DFT results

1. wurtzite ZnO(10-10) face after fluorination to 11.9 F atoms per nm², F atom (in FXe; bonded to Xe) of reacted XeF2 (split into FXe (on O) and F (on Zn)), adsorbate coverage of 0.75 per nm²: r2SCAN ΔSCF on r2SCAN+rVV10 geometries (remark: not checked against measurements; the surface is metastable, as it has a lower form; other products may be lower) F 1s CLS in the initial-state approximation, relative to F bonded to Xe in isolated XeF2 molecules 0.67 eV
2. non-crystalline Si3N4 with 4.3 F and 4.3 NH terminations per nm², F atom (in F5W; bonded to W; one of 5 alike) of reacted WF6 (split into F5W (on N) and F (on Si)), adsorbate coverage of 0.86 per nm²: r2SCAN ΔSCF on r2SCAN+rVV10 geometries (remark: not checked against measurements; one small patch, and a learned potential made the glass; the surface is metastable, as it has a lower form; other products may be lower) F 1s CLS in the initial-state approximation, relative to F bonded to W in isolated WF6 molecules -1.31 eV
3. Si(100)-(2×1) with every dimer capped by one NH2 and one H, the NH2 groups aligned on one side of the row, F atom (in F4S, which has no bond to the surface; bonded to S; one of 2 alike) of reacted SF6 (split into F4S (with no bond to the surface) and 2 × F (on Si)), adsorbate coverage of 0.85 per nm²: r2SCAN ΔSCF on r2SCAN+rVV10 geometries (remark: not checked against measurements; other products may be lower) F 1s CLS in the initial-state approximation, relative to F bonded to S in isolated SF6 molecules -0.43 eV
4. bare monoclinic ZrO2(-111), F atom (bonded to N; one of 3 alike) of intact adsorbed NF3, coverage 0.75 per nm²: r2SCAN ΔSCF on r2SCAN+rVV10 geometries (remark: not checked against measurements; at best metastable, as a reacted form is lower) F 1s CLS in the initial-state approximation, relative to F bonded to N in isolated NF3 molecules 0.94 eV
5. bare Si0.5Ge0.5(100), with buckled dimers (p(2×2)), F atom (in F5W; bonded to W; F-W 1.86 Å) of reacted WF6 (split into F5W (on Ge and Si) and F (on Si)), coverage 0.82 per nm²: r2SCAN ΔSCF on r2SCAN+rVV10 geometries (remark: not checked against measurements; one random arrangement of the alloy; other products may be lower) F 1s CLS in the initial-state approximation, relative to F bonded to W in isolated WF6 molecules -1.28 eV